{"formula": "tetragonal C2HfNTi2(1 1 0) slab", "sg": "I4mm", "case": "film 4.4 angstroms in thickness", "xc": "optB88-vdW", "work function Φ [eV]": 3.41}
{"formula": "hexagonal CuIn3La3Pt2(10-10) slab", "sg": "P-62m", "case": "film 13.3 angstroms in thickness", "xc": "AM05", "work function Φ [eV]": 2.22}
{"formula": "trigonal V2W(10-10) slab", "sg": "P-3m1", "case": "film 14.7 angstroms in thickness", "xc": "HSE06", "work function Φ [eV]": 3.89}
{"formula": "tetragonal Al5Cu2(1 1 0) slab", "sg": "I4/mmm", "case": "film 9.9 angstroms in thickness", "xc": "r2SCAN", "work function Φ [eV]": 4.50}
{"formula": "monoclinic AuFeSb4(0 1 0) slab", "sg": "P21/c", "case": "film 6.4 angstroms in thickness", "xc": "r2SCAN", "remark": "doubtful", "work function Φ [eV]": 4.58}
{"formula": "TiIrGe", "sg": "P-6m2", "case": "(11-20) surface, 8.5 Å film", "xc": "PBEsol", "work function Φ [eV]": 4.58}
{"formula": "hexagonal Al3Nb2Ni(10-10) slab", "sg": "P63/mmc", "case": "film 4.4 angstroms in thickness", "xc": "r2SCAN", "work function Φ [eV]": 4.11}
{"formula": "CaIrY", "case": "thin (110)-oriented layer, approx. thickness 7 Å, Sr instead of the outermost Ca", "xc": "N12-SX", "remark": "doubtful", "work function Φ [eV]": 2.41}
{"formula": "orthorhombic Al5MoRu6(0 0 1) slab", "sg": "Immm", "case": "film 12.7 angstroms in thickness", "xc": "LDA", "work function Φ [eV]": 4.77}
{"formula": "MgPSn", "case": "thin (100)-oriented layer, ~9 Å thick, indexed on the ordered crystal's axes", "xc": "mTASK", "work function Φ [eV]": 3.02}
{"formula": "rhombohedral AgCa4Pt3(10-10) slab", "sg": "R-3m", "case": "film 5.7 angstroms in thickness", "xc": "PBEsol", "remark": "doubtful: the cells may differ in a second way, such as a distortion that only some of them made, so their differences needn't come from the stated change", "work function Φ [eV]": 2.97}
{"formula": "tetragonal GeHf4Ni(1 0 0) slab", "sg": "I422", "case": "film 9.7 angstroms in thickness", "xc": "HSE06", "work function Φ [eV]": 2.94}
{"formula": "orthorhombic BaFeO5Sr2(0 1 0) slab", "sg": "Immm", "case": "film 8.8 angstroms in thickness", "xc": "r2SCAN", "work function Φ [eV]": 3.42}
{"formula": "hexagonal Ir3Y2Zr(10-10) slab", "sg": "P63/mmc", "case": "film 9.8 angstroms in thickness", "xc": "HSE06", "work function Φ [eV]": 3.35}
{"formula": "Mg5PdAg4", "sg": "P4/mmm", "case": "(101) surface, 12.7 Å film", "xc": "SOGGA", "work function Φ [eV]": 3.72}
{"formula": "cubic selenium (Se)", "sg": "Pm-3m", "case": "(1 1 1) facet, film 9.7 angstroms in thickness", "xc": "WC", "remark": "doubtful", "work function Φ [eV]": 5.83, "expt.": "Se (phase not stated): work function = 5.9 eV (clean surface in vacuum)"}